DFT results

| compound | space group | system | functional | remark | result | experiment |
|---|---|---|---|---|---|---|
| HfSiAs | Pnma | - | DFT-r2SCAN | - | calculated bandgap 0.00 eV | - |
| α-tin monoxide | - | - | r2SCAN+rVV10 | - | formation energy -1.43 eV per atom | formation enthalpy = -285.8 kJ/mol, or -1.481 eV/atom (romarchite) |
| BaAuSn intermetallic | Pnma | - | DFT-PBE | - | ρ 8.50 g/cm^3; energy above the convex hull of competing phases 16 meV per atom; crystal binding energy relative to isolated atoms 3.40 eV per atom; D(EF) 0.81 per eV per atom | - |
| Na2Tl2OBr2 | I4/mmm | - | rev-vdW-DF2 | - | net magnetization 0.00 Bohr magnetons per atom | - |
| SrPd₂Si₂ (strontium palladium silicide) | I4/mmm | - | r2SCAN+rVV10 | - | calculated bandgap 0.00 eV | - |
| SnSe with 10^19.48 sodium dopant atoms per cubic centimetre, synthesized at 200 °C with the anion share set to 1 | - | - | VASP (PBEsol) | - | log₁₀ of the hole density in cm⁻³ 19.50; thermal ionisation energy of the acceptor 0.00147 eV; solid solubility as log10(atoms/cm³) 20.08; supersaturation Δμ -0.153 eV | - |
| Ca3PN | Pnma | (001) surface | r2SCAN+rVV10 | - | surface energy σ 1.03 J m⁻² | - |
| ZrVGe (zirconium vanadium germanide) | I4/mmm | (001) facet | r2SCAN+rVV10 | - | work function 3.03 eV | - |
| ScGeSbO₆ | P4₂nm | - | NEVPT2 | - | Cr³⁺ ⁴T2 band energy 2.05 eV; Cr³⁺ ⁴T1(F) band energy 3.06 eV | - |
| CaGaSiH | P3m1 | - | r2SCAN+rVV10 | - | formation energy -0.48 eV per atom | - |
| CoAl3O6 | P2 | - | DFT-r2SCAN | - | net magnetization 0.00 Bohr magnetons per atom | - |
| CuAlBr4 | P-42c | - | DFT-r2SCAN | - | formation energy -0.99 eV per atom | - |
| artroeite (PbAl(OH)₂F₃) | - | - | DD-r2SCANH with spin-orbit coupling | - | DD-r²SCANH Eg(min. direct) − Eg(fundamental) 0.18 eV | - |
| silicon (dopant: gallium, concentration: 10^19.71 atoms/cm³, growth temperature: 1200 °C) | - | - | HSE (25% exact exchange in Si, 33% in Ge) defect energies with mass action | in holes, at the solubility limit | log₁₀(doping limit/cm⁻³) 20.06 | - |
| A-gadolinium oxide | - | - | DFT-r2SCAN | - | ρ 8.48 g/cm^3; energy above the convex hull of competing phases 30 meV per atom; crystal binding energy relative to isolated atoms 7.00 eV per atom | Gd2O3 (cubic D5_3, Ia-3): density = 7.407 g/cm³ |
| GaAs, doped with 10^19.4 cm⁻³ Be, grown at 750 °C with anion share 0.5 and 10^−1 bar of hydrogen, annealed at 400 °C | - | - | HSE (33% exact exchange) defect energies in mass action | in holes, at the solubility limit | log₁₀(doping limit/cm⁻³) 19.86 | - |